Calculated properties

AgCN<sub>4</sub>H<sub>4</sub> [#2], cadmium-on-silver substitution, site fraction 1/4
functional: GGA-PBEsol
total spin magnetic moment of the cell: 1 μ_B
largest local magnetic moment (spin contribution): 0.483 μ_B